First-principles data

When ReGa2Ge (P4_2/mnm) is calculated with DFT (PBE), the volume per atom is 18.8 Å³/atom. When Cs2KMg3P3 (P-62m) is calculated with HSE06 hybrid DFT, the calculated smallest direct gap is 1.55 eV.